First-principles data

| crystal | symmetry | method | remark | result |
|---|---|---|---|---|
| Co2PdNi2 | C2/m | DFT-r2SCAN | doubtful: it includes the strain energy of another functional's geometry | ΔEf 0.0 eV/atom |
| Ru2Ir9Co | P4/mmm | PET-OMat-S (machine-learned potential) | - | elastic stiffness coefficient c44 243.8 GPa; Poisson's ratio (Voigt–Reuss–Hill average) 0.226; longitudinal acoustic velocity (polycrystalline average) 5.440 km/s; transverse acoustic velocity vT in polycrystalline form 3.235 km/s; elastic Debye temperature θD 441.4 K |